Crystal & Symmetry & System & Theory & Remark & Result & lab value \\
\hline
Fe6AlGaSi4 & P6/mmm & - & HISS & - & electronic density of states near the Fermi level (within about 0.4 eV) 0.231 states/eV per atom; spin polarization near the Fermi level -6.88 %; largest local spin magnetic moment μ$_{spin}$ 2.642 Bohr magnetons & - \\
RuCoSi$_{4}$ & R$\bar{3}$m & - & SCAN & - & electronic density of states near the Fermi level (within about 0.4 eV) 0.374 states/eV per atom & - \\
WCrS6 & P4/nmm & - & LAK & - & electronic density of states near the Fermi level (within about 0.4 eV) 0.528 states/eV per atom; spin polarization near the Fermi level 60.81 %; largest local spin magnetic moment μ$_{spin}$ 1.579 Bohr magnetons & - \\
Ba2YAuO6 & P4/mmm & P4/mmm order with 33% unlike pairs & DFT-LDA & - & electronic density of states near the Fermi level (within about 0.4 eV) 0.824 states/eV per atom & - \\
Ge8SiC7 & P3m1 & -0.8% biaxial strain in the (0001) plane & rev-vdW-DF2 & - & electronic density of states near the Fermi level (within about 0.4 eV) 0.248 states/eV per atom; E(ε) − E(0) 1.460 meV/atom; ⟨σ$_{∥}$⟩ (tension positive) -2.252 GPa & - \\
BiMnO3 & C2/c & spins ferromagnetic & GGA-PBEsol & - & electronic density of states near the Fermi level (within about 0.4 eV) 0.176 states/eV per atom; spin polarization near the Fermi level 52.21 %; largest local spin magnetic moment μ$_{spin}$ 3.771 Bohr magnetons & BiMnO3 (monoclinic perovskite, C2): ordered moment = 3.2 μB (for Mn, 20 K, neutron powder diffraction) \\
ZrRuCoGe & F$\bar{4}$3m & - & GGA-PBEsol & - & electronic density of states near the Fermi level (within about 0.4 eV) 0.550 states/eV per atom; spin polarization near the Fermi level 43.92 %; largest local spin magnetic moment μ$_{spin}$ 0.818 Bohr magnetons & - \\
Li$_{2}$MgNi$_{3}$H$_{9}$ & P$\bar{3}$m1 & +3% biaxial strain in (0001), no Poisson relaxation & TM & - & electronic density of states near the Fermi level (within about 0.4 eV) 0.150 states/eV per atom & - \\
Pt$_{4}$CoCuAl$_{6}$ & I4/mmm & - & GGA-PBEsol & - & electronic density of states near the Fermi level (within about 0.4 eV) 0.358 states/eV per atom & - \\
TiW$_{2}$AlC$_{2}$ & P6$_{3}$/mmc & +3% biaxial strain parallel to (0001) & LAK & - & electronic density of states near the Fermi level (within about 0.4 eV) 0.435 states/eV per atom & - \\
CaY$_{3}$Al$_{8}$ & R3m & -1% biaxial strain parallel to (0001) & TASK & - & electronic density of states near the Fermi level (within about 0.4 eV) 0.447 states/eV per atom & - \\
LaMnNP & P4/nmm & spins ferromagnetic & HSE & - & electronic density of states near the Fermi level (within about 0.4 eV) 0.113 states/eV per atom; spin polarization near the Fermi level -1.62 %; largest local spin magnetic moment μ$_{spin}$ 2.267 Bohr magnetons & - \\
ReNiSn & P4/nmm & - & r²SCAN & doubtful & electronic density of states near the Fermi level (within about 0.4 eV) 0.697 states/eV per atom; E − E(F$\bar{4}$3m ordering) 16.73 meV/atom & - \\
HfCo$_{4}$Ge$_{6}$ & I$\bar{4}$2m & uniaxial [110] strain of +0.5% & r²SCAN & - & electronic density of states near the Fermi level (within about 0.4 eV) 0.482 states/eV per atom; E(ε) − E(0) 0.079 meV/atom; uniaxial stress σ (positive in tension) 0.453 GPa & - \\
In$_{4}$Al$_{2}$N$_{3}$As$_{3}$ & P3m1 & - & revTPSS & - & electronic density of states near the Fermi level (within about 0.4 eV) 0.117 states/eV per atom & - \\
HfCoSi & Pnma & -2% biaxial strain in the (010) plane & GGA-PBEsol & - & electronic density of states near the Fermi level (within about 0.4 eV) 0.697 states/eV per atom; E(ε) − E(0) 12.00 meV/atom; ⟨σ$_{∥}$⟩ (tension positive) -6.910 GPa & - \\
PtNi$_{3}$S$_{6}$ & R32 & - & HSE03 & - & electronic density of states near the Fermi level (within about 0.4 eV) 0.465 states/eV per atom & - \\
TaNb2WS8 & P-6m2 & - & rev-vdW-DF2 & - & electronic density of states near the Fermi level (within about 0.4 eV) 0.532 states/eV per atom & - \\
Mg$_{3}$Y$_{3}$Hg$_{3}$TlIn$_{2}$ & Imm2 & - & HSE & - & electronic density of states near the Fermi level (within about 0.4 eV) 0.259 states/eV per atom & - \\
BaMgAg$_{2}$Al & F222 & I$\bar{4}$m2-type ordering & r²SCAN & - & electronic density of states near the Fermi level (within about 0.4 eV) 0.555 states/eV per atom & - \\
Hf$_{12}$Te$_{3}$S & P1 & +3.6% biaxial strain parallel to (001) & rev-vdW-DF2 & - & electronic density of states near the Fermi level (within about 0.4 eV) 0.666 states/eV per atom & - \\
Mn$_{6}$Pd$_{5}$Ni & Immm & - & r²SCAN & not the ground state & electronic density of states near the Fermi level (within about 0.4 eV) 0.372 states/eV per atom; spin polarization near the Fermi level -25.39 %; largest local spin magnetic moment μ$_{spin}$ 4.178 Bohr magnetons & - \\
Ti$_{2}$AsPSe$_{8}$ & C2/m & -2.4% biaxial strain parallel to (001) & DFT-LDA & - & electronic density of states near the Fermi level (within about 0.4 eV) 0.385 states/eV per atom & - \\
NaBa$_{3}$Ta$_{2}$O$_{9}$ & P$\bar{3}$m1 & [1$\bar{1}$00], [11$\bar{2}$0] shear strain component = +5.4% & GGA-PBEsol & - & electronic density of states near the Fermi level (within about 0.4 eV) 0.646 states/eV per atom; E(ε) − E(0) 7.744 meV/atom; shear stress component 3.203 GPa & - \\